Simulation summary

r2SCAN meta-GGA predicts that the Mg–S complex (Mg_Hf–S_O) in monoclinic HfO2 (P2_1/c, No. 14) (net charge 0, at the O lattice position having 3 Hf atoms 2.04 to 2.14 Å away) (remark: such values missed their lab check) has an O 1s binding energy shift relative to defect-free bulk in the initial-state approximation (single atom 1.7 Å from the defect centre) of 1.81 eV, an O 1s binding energy shift relative to defect-free bulk in the initial-state approximation (single atom 2.2 Å from the defect centre) of -0.30 eV, an O 1s binding energy shift relative to defect-free bulk in the initial-state approximation (single atom 2.3 Å from the defect centre) of -0.24 eV, an O 1s binding energy shift relative to defect-free bulk in the initial-state approximation (single atom 2.8 Å from the defect centre) of -0.27 eV, an initial-state O 1s core-level binding energy shift relative to pristine bulk for an atom 3.2 Å from the defect center (3rd highest value among 3 inequivalent site types at that distance) of -0.31 eV and an initial-state O 1s core-level binding energy shift relative to the pristine crystal for an atom 3.2 Å from the defect center (2nd highest value among 3 inequivalent site types at that distance) of -0.19 eV.
HSE06 ΔSCF on r2SCAN+rVV10 geometries gives a surface Zn atom (bonded to 4 O; 1.4 Å below the adsorbate-free surface's top heavy atom; one of 3 alike) beside intact adsorbed SiMe2(NMe2)2 on hydroxylated wurtzite ZnO(0001) with a bridging OH density of 5.6 × 10¹⁴ cm⁻² (coverage = 0.92/nm2) (remark: its lab check passed, but had no case like this; the slab has an unscreened polarization field; the slab's own field lowers the top's lines by roughly 0.2 eV against the substrate's; its calibration, in a metal, may not carry over; a bond of the surface opens) a Zn 2p3/2 binding energy (referenced to the vacuum level of the adsorbate-free surface, calibrated to one measured line) of 1024.32 eV.
r2SCAN+rVV10//rev-vdW-DF2 gives the formation of Zn(C2H5)* and C2H5* from Zn(C2H5)2* on the (110) facet of Mo already carrying 3.6 C2H5* per nm² (simulation cell of 1.12 nm² in the surface plane) (remark: the same calculation in rev-vdW-DF2 missed its lab check on clean surfaces' barriers; the layer rearranges into a higher form than its reference, and a lower one may exist) an apparent activation barrier, referenced to the gas-phase reactant of -1.64 eV and a transition-state destabilisation relative to the clean surface, both energies referenced to the gas (positive = less stable) of 0.29 eV.
PBEsol on HSE06 geometries gives the Hf–Mg complex (Hf_Ga–Mg_Ga) in beta-Ga2O3 (C2/m, No. 12) (charge +1, spin 1/2, on the Ga site with 6 O at a mean 2.00 Å and the Ga site with 6 O at a mean 2.00 Å, about C1 symmetry, nucleus: O with 3 Ga at 1.85 to 1.93 Å, 2.75 Å from the atom with the most spin) a Fermi contact hyperfine coupling a_iso of ¹⁷O of -3.84 MHz, an A_dip(¹⁷O) (A∥ = A_iso + 2A_dip) of -10.1 MHz, a ¹⁷O quadrupolar coupling constant CQ of 5.84 MHz and a local spin population from Voronoi analysis of 0.062 electrons.
HSE06 hybrid DFT predicts that the B–S complex (B_Si–S_O) in alpha-quartz SiO2 (P3_221, No. 154) (q = +2, S = 1/2, approximately C1 symmetry) has a total spin-up minus spin-down population of the B atoms of 0.00 electrons, a total spin-up minus spin-down population of the O atoms of 0.28 electrons, a total spin-up minus spin-down population of the S atoms of 0.72 electrons and a total spin-up minus spin-down population of the Si atoms of 0.00 electrons.
harmonic transition-state theory on RPBE//rev-vdW-DF2 gives the dissociation of adsorbed CH3C(CH2)N into adsorbed CH3CN and CH2 on Si-terminated CoSi2(111) with 5.4 preadsorbed N atoms per nm² (simulation cell of 1.12 nm² in the surface plane) (remark: the surface itself rearranges; the layer rearranges into a lower form than its reference; the layer has a lower arrangement that the search missed; the barrier may be too high, as the path starts above the reactants' lowest state; may include a further rebuilding of the surface; the layer is metastable) a log10 of the reverse rate constant in s⁻¹ at 300 °C, per site at unit coverages of 1.3.
rev-vdW-DF2//r2SCAN+rVV10 gives GaMe3 adsorbed on GaAs(100)-(2×2), ending in As dimers with one H each (molecularly adsorbed at 0.78 per nm²) (remark: not checked against measurements) an E_ads (negative for stable adsorption) of -0.65 eV.
r2SCAN+rVV10 gives a gain peak (mostly the Ge-H stretch of GeH3 bonded to Ir) in the infrared difference spectrum (after less before, reacting groups only, field normal to the surface, 20 cm-1 line width) of the step GeH4 → GeH3* + H* on uncovered (111) face of iridium (lateral cell size 1.0 nm²) (remark: not checked against measurements; the product may have lower forms) a height-matched single-line IR intensity gained per simulation cell of 18 km/mol.
r2SCAN+rVV10 with HSE06 band edges predicts that a Rh-on-In substitution (Rh_In) in InSb-I (Δμi = 0 for all elements, relative to the elemental phases) (remark: an unsure finite-size correction; not checked against measurements) has a defect formation energy with EF halfway between the VBM and CBM of 1.53 eV and a stable charge state q at midgap EF of 0.00 e.
HSE06 at r2SCAN's lattice predicts that the Sn–C complex (Sn_Si–C_i) in diamond cubic Si (Fd-3m, No. 227) (Cs-symmetric defect, net charge -1) (remark: the defect has a further local mode, which wasn't calculated) has a mean C–Si distance over 3 neighbors of the defect C atom in a 64-site cell with one k-point of 1.773 Å.
PBE0-D3(BJ) on r2SCAN+rVV10 geometries predicts that the reaction Si-CH3 + CH3OH → Si-OCH3 + CH4 of one molecule with one Si-CH3 bond in amorphous SiC:H with a hydrogen content of 42 at.% (simulation cell Si40C44H60) (bond with min. ETS among those tested) (remark: barely checked against measurements; the glass is a bond-switching model; probably about 0.2 eV too low, to judge by coupled cluster on molecules) has an activation energy relative to the molecule's lowest-energy state next to the bond of 1.59 eV.
RPBE//r2SCAN+rVV10 gives the ligand transfer F* + SiCl3(CH3) → Cl* + SiFCl2(CH3), which hands Cl to a top La atom (originally bonded to 9 F) on LaF3(0001) surface (lateral cell area of 1.33 nm²) (remark: not checked against measurements; other bonds change too) an energy of adsorption before the reaction step (negative if bound) of 0.87 eV, a ΔEr from isolated reactants to desorbed products of -0.34 eV, a reaction energy to the adsorbed products, referenced to the separated reactants, excluding desorption of -0.11 eV and a desorption energy (E_des) of the gas-phase product of -0.23 eV.
DFT (PBEsol) gives an anatase TiO2 supercell of 16 formula units with 1 Dy substituting for Ti and 1 F for O (lowest-energy ordering among those searched, stress-free, space group Pm, ideal anatase axes with a ≤ b, single domain at 0 K, strain fixed) (remark: the same calculation in r2SCAN+rVV10 missed its lab check; functionals give different space groups; the cell is polar, so this may be a frozen ferroelectric's response) an average total (electronic + ionic) dielectric constant of 50.9, a zero-frequency relative permittivity along a of 55.3, a static permittivity εb of 69.4 and a static permittivity parallel to the c axis of 27.9.
r2SCAN meta-GGA gives the H–O complex (H_i–O_i) in hexagonal La2O3 (charge -1, at a 6-fold site of O, C2h symmetry, local vibrational mode: the highest of 5, a bend or wag of H across its bonds to O and O) (remark: the structure may be metastable in r2SCAN) a fraction of the mode's kinetic energy localized on the defect's H atom of 0.97 and an angle between the c axis and the displacement of the defect H atom of 90 degrees.
PBEsol on HSE06 geometries gives the Ge–O complex (Ge_Y–O_i) in C-type Y2O3 (charge +2, spin 1/2, on the Y site with 6 O at a mean 2.28 Å, about C1 symmetry, nucleus: O with 4 Y at 2.23 to 2.34 Å, 2.73 Å from the atom with the most spin) a Fermi contact hyperfine coupling a_iso of ¹⁷O of -6.22 MHz, an A_dip(¹⁷O) (A∥ = A_iso + 2A_dip) of -14.5 MHz, a ¹⁷O quadrupolar coupling constant CQ of 0.98 MHz and a local spin population from Voronoi analysis of 0.093 electrons.
RPBE on rescaled r2SCAN geometries predicts that interstitial Cl in HfN (Fm-3m) (most stable site, Cl takes a site of N and pushes that atom out, Cl next to 4 N and 6 Hf, host N displaced off the lattice sites, Cl taken from Cl2 gas) (remark: not checked against measurements; the small cell strains the interstitial, raising its energy) has a solution energy E_sol excluding zero-point energy of 7.42 eV and a ΔE_sol (with r2SCAN ZPE correction) of 7.48 eV.
r2SCAN on HSE06 geometries gives an Os-on-Sn substitution (Os_Sn) in rutile SnO2 (P4_2/mnm, No. 136) (charge +1, spin 3/2, about D2h symmetry, nucleus: O with 3 Sn at 2.05 to 2.08 Å, 3.79 Å from the atom with the most spin, mean of 4 alike) a ¹⁷O quadrupolar coupling constant CQ of 6.47 MHz and a local spin population from Voronoi analysis of 0.014 electrons.
PBE0-D3(BJ) on r2SCAN+rVV10 geometries predicts that the reaction Al-O + H2 → Al-H + H-O of one molecule with one Al-O bond in amorphous-phase Al2SiO5 (one bond selected for low TS and product energies, r = 1.7 Å, CN(attacked Al) = 4 O, CN(leaving O) = 2 Al, angle at the leaving atom 126°) (remark: barely checked against measurements; a learned potential made the glass; other bonds change too; probably about 0.2 eV too low, to judge by coupled cluster on molecules; the search is unsure in glasses with a metal; the attacked bond doesn't fully break) has a reaction barrier measured from the free molecule and the empty glass of 0.70 eV and an activation energy relative to the molecule's lowest-energy state next to the bond of 0.76 eV.
ωB97M-V/SMD//B3LYP-D4 gives the reaction in water in which the ClO⁻ anion oxidizes the Si–H bond of SiH3-H (extra explicit H2O: 3, etchant: 1 mol/L, reaction type: multistep oxidation) (remark: this method missed its lab check; no saddle was found, so a constrained structure stands in for it) a G(TS1) − G(separated reactants) for Si–O formation at 25 °C of 57.7 kJ/mol.
PBE0-D3(BJ)/SMD//B3LYP-D4 predicts that the aqueous reaction CH3C(O)OOH + Si(OH)3(Si(GeH3)(SiH3)2) → CH3COOH + Si(OH)3(OSi(GeH3)(SiH3)2) (undissociated molecules at 1 mol/L in pure water, no explicit solvent) (remark: checked against only a few measurements) has a free energy of reaction ΔGr (T = 25 °C) of -488.5 kJ/mol.
r2SCAN+rVV10//rev-vdW-DF2 predicts that the reaction Zr(N(CH3)2)3Cp(g) + 5/2 [AlCl3]2(g) + 15/2 H2(g) → ZrAl3(s) + 2 AlHCl2(g) + 3 CH3NCH2(g) + 5/2 C2H4(g) + 11 HCl(g) (remark: this method missed its lab check, putting depositions too far uphill) has a reaction energy (electronic) of 20.30 eV, a thermodynamic driving force as ΔG of reaction at 200 °C, each gas at 1 bar of 14.06 eV, a thermodynamic driving force as ΔG of reaction at 300 °C, each gas at 1 bar of 12.82 eV and a thermodynamic driving force as ΔG of reaction at 400 °C, each gas at 1 bar of 11.60 eV.
RPBE on r2SCAN geometries predicts that a recoiling P atom in InP (F-43m, No. 216) (E_PKA = 17.2 eV, one run, T = 0 K, 144 atoms, CN = 4 (In), initial velocity ≈3° off [110] and 33° off the PKA→bonded neighbor vector, impact parameter b = 0.2 Å to P 4.2 Å ahead) (remark: not checked against measurements) has a total formation energy of the relaxed residual defects of 4.70 eV.
optB88-vdW on rev-vdW-DF2 geometries predicts that an ordered monolayer of the phosphonic acid C12H24F3O3P (R-PO(OH)2 → RPO3H* + ½ H2, R = 12,12,12-trifluorododecyl) on bare Co(0001) (remark: not checked against measurements; a small difference, which magnifies errors) has a ΔE per added molecule (3.17 → 3.81 molecules/nm², ΔE < 0 favorable) of -3.3 eV and a ΔE per added molecule (3.81 → 4.76 molecules/nm², ΔE < 0 favorable) of -3.3 eV.
LDA on r2SCAN+rVV10 geometries predicts that a T-phase (P42/nmc) ZrO2 (001) film with 6 layers of metal ions and vacuum on both sides (1 adsorbed HCl per face per 26 Å² surface unit cell, indices based on a 3.6 × 3.6 × 5.2 Å unit cell) (remark: not checked against measurements; the film left that phase as it relaxed, and what it became depends on the search; the bare film is only metastable) has an adsorption energy per HCl relative to the bare film (negative if favorable) of -2.300 eV.